Calculated properties

DFT (r2SCAN) run on MgZrCoIn in F4̄3m, #216 finished: formation energy = -0.13 eV/atom
hybrid DFT (HSE06) run on CdMgZn₃O₅ in P1, #1, +1.2% uniaxial strain along [010] finished: volume = 12.8 Å³/atom
DFT (r2SCAN) run on Nb5Cu2 in I4/mmm (remark: doubtful) finished: arithmetic mean of the Voigt and Reuss shear moduli = 34.98 GPa, VRH Young's modulus = 98.27 GPa, Poisson's ratio (Voigt–Reuss–Hill average) = 0.405, polycrystalline longitudinal elastic wave velocity v_l = 5.047 km/s, transverse acoustic velocity v_T in polycrystalline form = 2.020 km/s, elastic Debye temperature θ_D = 268.3 K
DFT (r2SCAN) run on YSc₃Pd₈Cu₄ in Immm, #71, +1.5% uniaxial strain along [001] finished: mean density of states in a window of roughly ±0.4 eV centred on E_F = 0.301 states/eV per atom, energy relative to the unstrained structure = 1.254 meV per atom, stress along the uniaxial loading direction (positive for tension) = 1.782 GPa